When the (100) surface of alpha-calcium metal (outermost layer Ca, subsurface Ca) is calculated with r2SCAN, the workfunction is 2.8 eV. In experiments on Ca (Fm-3m), the work function is 2.8 eV (average of many determinations).

We ran r2SCAN on an electron trapped by its own lattice distortion in Ba3Si4P6 [P21/m] (remark: no self-trapped carrier was found) and found that its stabilisation energy of the self-trapped state is 0.00 eV.

We ran r2SCAN on double perovskite La2NiIrO6 and found that its volume is 12 Å^3/atom.

We ran r2SCAN on the (110) surface of Zr6ZnSn [Pm-3] (outermost layer ZnSn, subsurface 2 Zr and, on the other side, outermost layer 2 Zr, subsurface 2 Zr and 2 Zr) and found that its mean specific surface energy is 1.77 J m-2 and its half the trace of the mean surface stress tensor (tensile positive) is 1.5 N/m.

When a Mg(In) center in orthorhombic silver indium disulfide (at the allowed chemical potentials that minimize its formation energy) is calculated with r2SCAN with HSE06 band edges, the charge-state +1 formation energy (EF at the VB maximum) is 1.06 eV, the charge-state 0 formation energy (EF at the VB maximum) is 1.14 eV and the charge-state -1 formation energy (EF at the VB maximum) is 1.25 eV.

When an O(As) center in AgGa3As2Se2 [P-4m2] is calculated with r2SCAN with HSE06 band edges, the E_ZPL (hole capture, initial charge 0) is 0.71 eV, the reorganization energy for hole capture by the q = 0 defect is 0.12 eV, the average phonon energy ⟨ħω⟩ for hole trapping at a defect of charge 0 is 25 meV, the lower bound to the Huang-Rhys S factor for hole capture at a centre in charge state 0 is 4.8, the classical barrier ΔEb for non-radiative hole capture in the 0 charge state is 0.73 eV and the peak photon energy emitted if hole capture by the 0 charge state is radiative is 0.59 eV.

We ran r2SCAN on the Sn(Ga)–Cd(Ga) pair in alpha-gallium mononitride and found that its pair binding energy (Cd(Ga)^{0} + Sn(Ga)^{1+} → (Cd(Ga)-Sn(Ga))^{1+}, positive means attraction) is 0.10 eV and its pair binding energy (Cd(Ga)^{1-} + Sn(Ga)^{1+} → (Cd(Ga)-Sn(Ga))^{0}, positive means attraction) is 0.44 eV.

When Zr on Sc's site in Ba2ScSbO6 [Fm-3m] (in the growth that favours it most) is calculated with r2SCAN with HSE06 band edges, the formation energy ΔEf with the Fermi level at the center of the bandgap is -0.43 eV.